Computed values

At the r2SCAN shifted to the HSE06 gap level, tetragonal KRbH₂Cl₄ (I422) shows a refractive index at long wavelengths of 1.61, an electronic permittivity of 2.58, a refractive index at 589 nm of 1.62, a birefringence at long wavelengths of 0.109, a birefringence at 589 nm of 0.117 and a Abbe number of 47.
According to r2SCAN, V2MnIr2CuGa2 (P-4m2) has a states at the Fermi level of 0.36 per eV per atom.
According to r2SCAN, tetragonal Al₂Pd₂Mg (P4/mbm) has an electrons per atom (filled shells, Pd 4d) of 9.4, a band centre from the Fermi level (filled shells, Pd 4d) of -4.14 eV, an electrons per atom (filled shells, Al 3p) of 2.5 and a band centre from the Fermi level (filled shells, Al 3p) of -3.94 eV.
According to r2SCAN, orthorhombic IrCoFe₁₄ (Cmmm) has a nearest neighbours (Fe–Fe) of 2.45 Å, a nearest neighbours (Fe–Co) of 2.48 Å and a nearest neighbours (Fe–Ir) of 2.50 Å.
At the r2SCAN+rVV10 level, BiSc3Te2 (I4/mmm) shows a unscreened plasma energy of free electrons of 4.38 eV, a lowest plasmon of 16.22 eV, a sunlight absorbed by an opaque piece of 58 %, a daylight through a 10 nm film of 49 %, a width of hyperbolic range of 0.00 eV and a mean interband ε2 from 800 to 2500 nm of 6.0.
According to r2SCAN+rVV10, C16H15ClN2O (P-1) has a formation energy of -0.1 eV per atom.
At the r2SCAN level, monoclinic NiCoTh₂ (P2₁/m) shows a quadrupole coupling size (Ni) of 18.8 MHz and a highest NQR line (Ni) of 10.2 MHz.
At the r2SCAN level, hexagonal NbRhBa₂O₆ (P6₃/mmc) shows a nearest neighbours (Nb–O) of 1.94 Å, a nearest neighbours (Rh–O) of 2.03 Å and a nearest neighbours (Ba–O) of 2.79 Å.